Within r2SCAN meta-GGA, an O atom (bonded to 1 Ga and 3 Zn; 3.65 Å from the defect) at an O vacancy (charge 0; the missing O was bonded to 2 Ga and 2 Zn; nearest metals Ga at 1.2 Å, Zn at 1.8 Å, Zn at 1.9 Å, Ga at 2.6 Å and Ga at 2.9 Å) in a-InGaZnO4 (low density, 5.53 g/cc) (remark: such values missed their lab check; a learned potential made the glass) is found to have a ¹⁷O QCC (C_Q) of -1.29 MHz and a η (EFG) of 0.24.